vacancy-ordered double perovskite rubidium hexabromostannate(IV) was studied in PBEsol, where its optical anisotropy Δn (n_e − n_o) equals 0.000.

Neutral Hf_Zr in ordered Hf0.5Zr0.5Se1.5Te0.5 in #156 (24-atom cell) was studied in revTPSS, where its DOS near E_F (about ±0.4 eV) equals 0.185 states/eV per atom.

Within r2SCAN, the (110) surface of chalcopyrite CuInS2 in I-42d (7.8 Å film) is found to have a conduction band minimum below the vacuum level of 4.23 eV. Experiment gives CuInS2 (chalcopyrite, I-42d) an electron affinity of 4.04 eV.

Within LDA, the (110) surface of BN (boron nitride) in #216 (5.1 Å film) is found to have a conduction band minimum below the vacuum level of 4.34 eV. When BN (cubic, F-43m) is measured, the electron affinity is -0.3 eV.

Within LDA, neutral In_Ga in a sheet of ordered In0.5Ga0.5Se (48-atom cell) is found to have a calculated widest band gap in the vicinity of the Fermi level of 1.646 eV and a calculated electronic gap between occupied and empty levels of 1.646 eV.

a (110)-oriented Fe2CoMn surface in #123 (3.9 Å film) was studied in r2SCAN, where its workfunction equals 4.93 eV.

Within PBE, a (110)-oriented LiMgPdHg surface in #216 (6.9 Å film) is found to have a ⟨d_NN⟩ of 2.746 Å, a vertical distance between the film's topmost and bottommost nuclei of 4.990 Å and a closest atom–atom distance of 2.704 Å.

Within PBE, CsK5Cl6 in #12 is found to have an arithmetic mean of the Voigt and Reuss shear moduli of 8.54 GPa, an E_Hill of 21.71 GPa and a Poisson's ratio (Hill) of 0.271.